[PBEsol] CdMgSSe in P3m1: computed band gap = 1.62 eV
[r2SCAN] GeSiO4 in P21212: computed band gap = 3.59 eV
[HSE06@PBE] zinc-blende ZnSe in F-43m, -1.5% biaxial strain in the (001) plane: computed band gap = 2.14 eV; vs expt.: unstrained ZnSe (F-43m): band gap = 2.58 eV (298 K)
[HSE06] ScGe2SbS5, two-dimensional (2D) nanosheet, uniaxially strained by -1% along a shortest lattice vector: computed band gap = 1.20 eV